First-principles data

HfN4TaTi2 (Cmmm) by optB88-vdW → computed band gap Eg 0.00 eV